bare amorphous InGaZnO4 substrate, Al atom (bonded to O and 2 C, and to O of the surface) of intact adsorbed AlMe2(OiPr), adsorbate coverage of 0.86 per nm²; HSE06 ΔSCF on r²SCAN+rVV10 geometries (remark: its lab check passed, but had no case like this; one small patch, and a learned potential made the glass; its calibration, in a metal, may not carry over); Al 2p3/2 core ionization energy (relative to the vacuum level of the surface with no adsorbate, calibrated using one experimental peak): 78.54 eV
hexafluorobutadiene adsorbed on amorphous SiO2 with 4.1 OH per nm², coverage 0.69 per nm², intact; ωB97M-V//r²SCAN+rVV10 (remark: the same calculation in r2SCAN+rVV10 missed its lab check; one small patch, and a learned potential made the glass; the surface is metastable, as it has a lower form); adsorption energy, defined as E(adsorbate/surface) − E(surface) − E(free adsorbate): -0.73 eV